| Crystal | Functional | Remark | RI at 1550 nm |
|---|---|---|---|
| melt-quenched amorphous Ge15Te46Se39 (at.%) | r²SCAN with HSE06's shift | a learned potential made the glass | 3.621 |
| melt-quenched amorphous Ge30As39Se31 (at.%) | r²SCAN with HSE06's shift | a learned potential made the glass | 3.629 |
| melt-quenched amorphous Ge26Si7Te67 (at.%) | r²SCAN with HSE06's shift | a learned potential made the glass | 4.044 |
| melt-quenched amorphous Te70Sb30 | r²SCAN with HSE06's shift | a learned potential made the glass | 5.131 |
| melt-quenched amorphous Ge21As48Se31 (at.%) | r²SCAN with HSE06's shift | a learned potential made the glass | 3.293 |
| melt-quenched amorphous Sb20Te62Se18 (at.%) | r²SCAN with HSE06's shift | a learned potential made the glass | 4.613 |
| melt-quenched amorphous Ge24As11Sb34Te31 (at.%) | r²SCAN with HSE06's shift | a learned potential made the glass | 5.375 |
| melt-quenched amorphous Ge22Te78 (at.%) | r²SCAN with HSE06's shift | a learned potential made the glass | 4.508 |
| melt-quenched amorphous Ge40Te21Se18S21 (at.%) | r²SCAN with HSE06's shift | a learned potential made the glass | 3.263 |
| melt-quenched amorphous Ge22Se78 (at.%) | r²SCAN with HSE06's shift | a learned potential made the glass | 2.449 |
| melt-quenched amorphous Ge25As28Se47 (at.%) | r²SCAN with HSE06's shift | a learned potential made the glass | 3.018 |
| melt-quenched amorphous Ge20Se73S7 (at.%) | r²SCAN with HSE06's shift | a learned potential made the glass | 2.400 |
| melt-quenched amorphous Ga16Sb25Te53Se6 (at.%) | r²SCAN with HSE06's shift | a learned potential made the glass | 4.189 |
| melt-quenched amorphous Ge29Sb14Se57 (at.%) | r²SCAN with HSE06's shift | a learned potential made the glass | 3.169 |
| melt-quenched amorphous Ag8Se92 (at.%) | r²SCAN with HSE06's shift | a learned potential made the glass | 3.111 |
| amorphous In16Ge12Te72 | r²SCAN with HSE06's shift | a learned potential made the glass | 4.311 |